| formula | symmetry | theory | magnetic moment [μB per atom] |
|---|---|---|---|
| tetragonal tin(II) fluoride | - | optB86b-vdW | 0.00 |
| hexagonal yttrium oxide sulfide | P-3m1 | HSE06 hybrid DFT | 0.00 |
| tetragonal LiLaSb2 | P4/nmm | r2SCAN+rVV10 | 0.00 |
| MgCd3Cl8 | R-3m | r2SCAN+rVV10 | 0.00 |